Computed values

Pnma SnSe(100) on Pnma LaLuO3(111)
functional: r2SCAN+rVV10
work of interfacial separation: 0.827 J m⁻²
smallest cross-interface atomic separation: 2.12 Å
interface dipole potential step ΔV: 1.79 eV

hexagonal Pt2Si3(10-10)/tetragonal Pt2Si(100)
functional: r2SCAN+rVV10
work of interfacial separation: 2.50 J m⁻²
smallest cross-interface atomic separation: 2.31 Å
ΔΦ (Pt2Si3 relative to Pt2Si): -0.348 eV

trigonal SrMg2Bi2(0001)/orthorhombic CaBr2(100), coincidence cell 2
functional: r2SCAN+rVV10
work of interfacial separation: 0.406 J m⁻²
smallest cross-interface atomic separation: 2.58 Å
interface dipole potential step ΔV: -1.57 eV

CuAu-type NbIr(101)/orthorhombic Y4C5(010)
functional: r2SCAN+rVV10
work of interfacial separation: 3.41 J m⁻²
smallest cross-interface atomic separation: 2.03 Å
ΔΦ (NbIr relative to Y4C5): 1.41 eV

cubic BaTe(100)/tetragonal Ba2HfS4(001)
functional: r2SCAN+rVV10
work of interfacial separation: 0.876 J m⁻²
smallest cross-interface atomic separation: 3.10 Å
interface dipole potential step ΔV: 0.657 eV

Amm2 La4O4Se3(110) on Fd-3m Si(110)
functional: r2SCAN+rVV10
work of interfacial separation: 1.80 J m⁻²
smallest cross-interface atomic separation: 1.62 Å
interface dipole potential step ΔV: -1.15 eV

hexagonal LiO(11-20)/cubic Si(110)
functional: r2SCAN+rVV10
work of interfacial separation: 5.38 J m⁻²
smallest cross-interface atomic separation: 1.64 Å
interface dipole potential step ΔV: -2.75 eV

NaCl-type ThP(100)/hexagonal Mg(0001)
functional: r2SCAN+rVV10
work of interfacial separation: 1.06 J m⁻²
smallest cross-interface atomic separation: 2.69 Å
ΔΦ (ThP relative to Mg): -0.962 eV